| Crystal | Symmetry | Case | Theory | Cauchy stress at 1% tensile strain [GPa] | Cauchy stress at 2.5% tensile strain [GPa] | Cauchy stress at 5% tensile strain [GPa] | Cauchy stress at 7.5% tensile strain [GPa] | Cauchy stress at 10% tensile strain [GPa] | Cauchy stress at 11.2% tensile strain [GPa] |
|---|---|---|---|---|---|---|---|---|---|
| Mo | No. 229 | ordered alloy with silver at a site fraction x = 1/16 on the molybdenum sublattice, neutral Mo15Ag supercell, space group Pm-3m, uniaxial tension along [100], transverse stresses relaxed | RPBE | 2.78 | 6.62 | 12.2 | 16.5 | 19.3 | 19.8 |